DFT results

We ran transition-state theory on optB88-vdW//r²SCAN+rVV10 on B2H6 adsorbed on bare Si0.5Ge0.5(100), with buckled dimers (p(2×2)) (1.22 nm² cell, gas at 10 Pa) (remark: not checked against measurements; one random arrangement of the alloy) and found that its log10 of the equilibrium fractional coverage by the intact molecule at 250 °C, ignoring reactions is -7.5.

We ran B2GP-PLYP-D3(BJ)//ωB97X-D3(BJ) on the gas-phase dissociative ionization e⁻ + Ta(NtBu)(NEtMe)2 → Ta(NtBu)(NEtMe)⁺ (rearranged) + NEtMe + 2 e⁻ (remark: not checked against measurements) and found that its thermodynamic threshold energy at 0 K is 9.65 eV.

When SiH2F2(ads) on NbSi2(10-12) with Si termination is calculated with optB88-vdW//rev-vdW-DF2 (remark: the same calculation in rev-vdW-DF2 missed its lab check on binding energies; some starts fell apart, so it may be short-lived), the harmonic ΔG_ads at 200 °C, 10 Pa is 0.54 eV, the harmonic ΔG_ads at 300 °C, 10 Pa is 0.80 eV and the harmonic ΔG_ads at 400 °C, 10 Pa is 1.05 eV.

We ran HSE06 on r²SCAN geometries on a Zn atom (neighbours O at 1.96, 1.97, 2.01 and 2.05 Å; nearest metal Ga at 2.91 Å; 2.12 Å from the defect) at an O vacancy (charge +2; the missing O was bonded to 2 In and 2 Zn; nearest metals Zn at 1.8 Å, Zn at 2.1 Å, In at 2.3 Å, In at 2.7 Å and Ga at 3.3 Å) in a-InGaZnO (In:Ga:Zn = 2:1:1) (remark: such values missed their lab check; a learned potential made the glass; includes a lasting rearrangement of the glass) and found that its C_Q(⁶⁷Zn) is 17.8 MHz and its electric field gradient asymmetry parameter is 0.45.